At the hybrid DFT (HSE06) level, Si on Hf's site next to Si on Hf's site in monoclinic HfO2 (P21/c) (in its lowest form at each charge) (remark: it may have changed its form; not checked against measurements) shows a defect level E(0/-2) − E_v, (001) biaxial strain of -2% of 5.080 eV. According to hybrid DFT (HSE06), B on Si's site next to P on Si's site in Si2N2O (Cmc21) (in its lowest form at each charge) (remark: the supercell may bias an open shell's anisotropy; its two charges lie on unlike sites or axes; it may have changed its form; not checked against measurements) has a defect level E(+1/0) − E_v, (001) biaxial strain of -2% of 0.632 eV.